According to DFT-LDA, TiO2:S (α-PbO2 structure, 1 S_O in the 16-f.u. cell) (at zero stress) (remark: the same calculation in r2SCAN+rVV10 missed its lab check; the rutile cell can't hold a distortion that may lower it; these methods wrongly put other TiO2 phases below rutile; the α-PbO2-type cell's phonons weren't tested) has a total energy with respect to the rutile phase of -18.6 meV per formula unit.